Calculated properties

compound; symmetry; case; theory; remark; specific surface energy [J/m^2]
(100)-oriented germanium disulfide surface; Fdd2; thickness t = 11.9 Å; TPSS; doubtful: it includes the strain energy of another functional's geometry; 0.3
(11-20)-oriented WMoCrC3 surface; P3m1; thickness t = 7.1 Å; r²SCAN; -; 3.6
(11-20)-oriented Cd5S3Te2 surface; R3m; thickness t = 4.3 Å; HSE; -; 0.2
Sc5NiAg4; P4/mmm; (110) surface, 4.6 Å film; PET-OMat-S (machine-learned potential); -; 1.0
(100)-oriented Ca2MgAsSb surface; Cmc2_1; thickness t = 6.6 Å; GGA-PBEsol; -; 0.9
(100)-oriented SrMg2PtGe surface; I4mm; thickness t = 6.6 Å; PET-MAD-S 1.6 (machine-learned potential); -; 1.1
(10-10)-oriented Sc2Pt3Sn surface; P-3m1; thickness t = 8.0 Å; r2SCAN+SOC; doubtful: it includes the strain energy of another functional's geometry; 1.2
(101)-oriented BaCaPb surface; P4/nmm; thickness t = 4.4 Å; SevenNet-0 (machine-learned potential); -; 0.4
(11-20)-oriented MoRhCo2 surface; P3m1; thickness t = 6.6 Å; r²SCAN; -; 2.4
(100)-oriented LaRu2GeSi surface; I4mm; thickness t = 8.5 Å; GGA-PBEsol; -; 2.1
La4Au2Ag3; P-3m1; (10-10) surface, 8.8 Å film; r2SCAN+SOC; doubtful: it includes the strain energy of another functional's geometry; 0.9
(010)-oriented Ba2SrAl2As4 surface; C2/m; thickness t = 4.2 Å; r²SCAN; -; 0.5
(100)-oriented Al6PAs5 surface; C2; thickness t = 12.0 Å; r²SCAN; -; 0.9
(100)-oriented InAu2Sb surface; Pmmn; thickness t = 6.5 Å; MACE-MPA-0 (machine-learned potential); -; 0.5
(100)-oriented Cu4Al surface; P2_1/m; thickness t = 8.4 Å; TM; doubtful: it includes the strain energy of another functional's geometry; 2.1
Fe6ZrGe4; R-3m; (0001) surface, 6.6 Å film; DFT-LDA; "not the ground state; doubtful: it includes the strain energy of another functional's geometry"; 2.0
MnFe7; I4/mmm; (100) surface, 9.9 Å film; vdW-DF2; doubtful: it includes the strain energy of another functional's geometry; 2.2
(110)-oriented Nb3CN2 surface; P2_1; thickness t = 8.8 Å; r²SCAN; -; 2.9
(110)-oriented MgPt5Zn4 surface; P4/mmm; thickness t = 8.1 Å; r²SCAN; -; 1.7
(101)-oriented MgTi2Ir2 surface; P4/mbm; thickness t = 10.9 Å; MACE-MPA-0 (machine-learned potential); -; 2.0
MgHfZn; P4/nmm; (100) surface, 8.0 Å film; optB88-vdW; doubtful: it includes the strain energy of another functional's geometry; 1.4
Sc2Pd3Sn2; R3m; (11-20) surface, 9.1 Å film; r²SCAN; -; 1.3
Ca2SnTe3; P-3m1; (11-20) surface, 13.4 Å film; r²SCAN; -; 0.5
(311)-oriented Cu3Au-type Ni3In surface; -; thickness t = 4.4 Å; HISS; doubtful: it includes the strain energy of another functional's geometry; 1.0
(100)-oriented YCoSb2 surface; P4/nmm; thickness t = 8.5 Å; HSEsol; doubtful: it includes the strain energy of another functional's geometry; 1.1
(110)-oriented SrSiAs2 surface; I-42d; thickness t = 7.5 Å; GGA-PBEsol; -; 0.6
Pb5S2SeTe2; Imm2; (010) surface, 6.2 Å film; DFT-LDA; doubtful: it includes the strain energy of another functional's geometry; 0.2
(10-11)-oriented Ba4Zn2In surface; R-3m; thickness t = 4.9 Å; BEEF-vdW; doubtful: it includes the strain energy of another functional's geometry; 0.4
(100)-oriented La4Sn2O surface; I4/mmm; thickness t = 7.2 Å; GGA-PBEsol; -; 1.0
Hg2Zn2STe3; Cm; (010) surface, 10.8 Å film; HSE12; doubtful: it includes the strain energy of another functional's geometry; 0.2
CaAlSi; I41md; (100) surface, 8.4 Å film; BEEF-vdW; doubtful: it includes the strain energy of another functional's geometry; 1.0
(010)-oriented Zn3SeTe2 surface; Cc; thickness t = 12.6 Å; GAM; doubtful: it includes the strain energy of another functional's geometry; 0.2